First-principles data

Q: What does r2SCAN give for the Pb_Al defect (site 2 of 2) in ordered Ga0.625Al0.375Sb (Amm2, #38) (1-in-6 replacement)?
A: The lattice parameter a is 4.386 Å, the b lattice parameter is 17.54 Å, the lattice constant c is 12.39 Å, the average bond length at the dopant site (4 nearest neighbors) is 2.937 Å and the relative variation of the volume per atom is 2.429 %.